Computed values

As measured, Se4S4 (phase not stated) has a density of 3.056 g/cm³ (273 K). When tetraselenium tetrasulfide (space group P2/c) is calculated with r²SCAN+rVV10, the density is 3.30 g/cm³, the energy above competing phases is 24 meV/atom and the cohesive energy is 2.87 eV/atom.
When Heusler AlTiPd2 (space group Fm-3m) is calculated with r²SCAN, the formation energy is -0.8 eV/atom.